Compound, System, Functional, Remark, Optical permittivity perpendicular to c, Optical permittivity along c
Sr-Ge co-doped wurtzite GaN with 8.33% Sr and 8.33% Ge on the cation sites, "zero pressure, one Ga40Sr4Ge4N48 SQS", DFT-PBEsol, the same calculation in r2SCAN+rVV10 missed its lab check, 6.23, 6.42